crystal, symmetry, system, functional, mean NN distance [angstrom], average distance from the Hf site to its first coordination shell [angstrom]
Hf4AlN3, P63/mmc, on the lattice of Ti4AlN3, PBE, 2.206, 2.143